Task: estimate the HLE17 result for MnCr2WO8 [No. 65].
Answer: magnetic moment per atom 0.75 Bohr magnetons per atom

Q: What does PBEsol give for HfZr2Fe4Co5 [No. 1]?
A: The magnetic moment per atom is 0.88 Bohr magnetons per atom.

Q: What does HSE06 give for LiCr2IO6 [No. 146]?
A: The magnetic moment per atom is 0.60 Bohr magnetons per atom.

Task: estimate the optPBE-vdW result for the (001) face of PuSb [No. 225] (12.3 Å film).
Answer: magnetic moment per atom 2.51 Bohr magnetons per atom

Q: What does HSE06 give for the (11-20) face of CoAs2O6 [No. 162] (4.8 Å film) (remark: not the ground state)?
A: The magnetic moment per atom is 0.33 Bohr magnetons per atom.

Task: estimate the LDA result for ScMnGe [No. 129].
Answer: magnetic moment per atom 0.67 Bohr magnetons per atom

Q: What does vdW-DF give for the (110) face of VNbO4 [No. 12] (11.0 Å film)?
A: The magnetic moment per atom is 0.33 Bohr magnetons per atom.

Task: estimate the HSE06 result for the (100) face of CaRhCoP2 [No. 119] (3.9 Å film).
Answer: magnetic moment per atom 0.11 Bohr magnetons per atom

Q: What does vdW-DF-C09 give for Ti2Cr2CuTe8 [No. 44]?
A: The magnetic moment per atom is 0.44 Bohr magnetons per atom.

Task: estimate the PBEsol result for the (110) face of Mn3Fe4Co2Ni [No. 47] (6.0 Å film) (remark: doubtful).
Answer: magnetic moment per atom 1.00 Bohr magnetons per atom

Task: estimate the PBEsol result for the (10-10) face of Hf2CrB6 [No. 191] (9.2 Å film) (remark: doubtful).
Answer: magnetic moment per atom 0.09 Bohr magnetons per atom

Q: What does r2SCAN give for the (110) face of CoNiSi [No. 62] (5.9 Å film)?
A: The magnetic moment per atom is 0.50 Bohr magnetons per atom.

Task: estimate the PBEsol result for Mn3Fe3Ni4 [P4/mmm] (remark: doubtful).
Answer: magnetic moment per atom 0.95 Bohr magnetons per atom

Task: estimate the PBEsol result for the (100) face of IrCo5Ni [No. 107] (5.1 Å film) (remark: doubtful: the cells may differ in a second way, such as a distortion that only some of them made, so their differences needn't come from the stated change).
Answer: magnetic moment per atom 1.36 Bohr magnetons per atom

Q: What does PBEsol give for CeMnFeGe2 [No. 119] (remark: doubtful)?
A: The magnetic moment per atom is 0.59 Bohr magnetons per atom.

Q: What does HSE06 give for Ru2CoNi2Al5 [No. 123]?
A: The magnetic moment per atom is 0.07 Bohr magnetons per atom.

Q: What does r2SCAN give for the (010) face of Fe9Ge [No. 12] (7.9 Å film)?
A: The magnetic moment per atom is 2.45 Bohr magnetons per atom.

Q: What does r2SCAN give for the (001) face of Co5Ni2 [No. 12] (10.8 Å film)?
A: The magnetic moment per atom is 1.55 Bohr magnetons per atom.

Q: What does MS1 give for Fe4Pd5 [I4/mmm]?
A: The magnetic moment per atom is 1.61 Bohr magnetons per atom.

Q: What does r2SCAN give for the (001) surface of NiCu [C2/m] (4.2 Å film)?
A: The magnetic moment per atom is 0.28 Bohr magnetons per atom.

Task: estimate the optPBE-vdW result for the (100) face of WCo2Ni [No. 119] (5.3 Å film).
Answer: magnetic moment per atom 0.41 Bohr magnetons per atom

Task: estimate the LDA+SOC result for TiRuFeAl [No. 216].
Answer: magnetic moment per atom 0.17 Bohr magnetons per atom

Q: What does WC give for BaSrNiF6 [No. 156]?
A: The magnetic moment per atom is 0.22 Bohr magnetons per atom.

Q: What does r2SCAN give for a (100) surface slab of Co3Si (about 8 Å thick, with Fe for the outermost Co) (remark: doubtful: the cells may differ in a second way, such as a distortion that only some of them made, so their differences needn't come from the stated change)?
A: The magnetic moment per atom is 1.51 Bohr magnetons per atom.

Task: estimate the r2SCAN result for the (10-11) face of RuCo6 [No. 148] (8.3 Å film).
Answer: magnetic moment per atom 1.86 Bohr magnetons per atom

Task: estimate the PBEsol result for TiWCo2Si4 [No. 10].
Answer: magnetic moment per atom 0.00 Bohr magnetons per atom

Task: estimate the PBEsol+SOC result for the (100) face of UCu2Ge2 [No. 139] (4.0 Å film).
Answer: magnetic moment per atom 0.47 Bohr magnetons per atom

Task: estimate the HSE06 result for the (11-20) surface of CoCu6Al [R-3m] (10.1 Å film).
Answer: magnetic moment per atom 0.23 Bohr magnetons per atom

Task: estimate the LDA result for the (010) face of NbFeP [No. 62] (7.1 Å film).
Answer: magnetic moment per atom 0.16 Bohr magnetons per atom

Task: estimate the PBEsol+SOC result for a (001) surface slab of Ba2CoN2 (about 13 Å thick (on the ordered crystal's own axes), with P for the outermost N).
Answer: magnetic moment per atom 0.36 Bohr magnetons per atom

Q: What does HSE06 give for the (10-10) surface of Rb2LiCrI6 [P-3m1] (20.5 Å film)?
A: The magnetic moment per atom is 0.30 Bohr magnetons per atom.

Task: estimate the r2SCAN result for Ni2Pd4AgBi [No. 123].
Answer: magnetic moment per atom 0.18 Bohr magnetons per atom